- FeH2F5 (C2/c, monoclinic): DFT (r2SCAN) density 2.73 g/cc, formation energy with respect to competing phases 31 meV per atom, energy of cohesion 3.82 eV/atom
- BeBCN3 (P21): DFT (r2SCAN) density 2.60 g/cc, energy of cohesion 6.15 eV/atom
- Li2AgTaTe4 (I222, orthorhombic): r2SCAN+rVV10 density 5.70 g/cc, energy of cohesion 3.66 eV/atom
- LuScPdPt (F-43m, cubic): DFT-PBE density 11.27 g/cc, formation energy with respect to competing phases 20 meV per atom, energy of cohesion 5.46 eV/atom, total density of states (TDOS) at E_F 0.59 per eV per atom